First-principles data

| Formula | Symmetry | Functional | Remark | Energy of mixing from Li3TlTe3 and Li3TlSe3 in the Pm-3m structure [meV/atom] |
|---|---|---|---|---|
| TlLi3TeSe2 | No. 123 | revPBE | doubtful: the cell and its end members may not have kept one structure | 18.11 |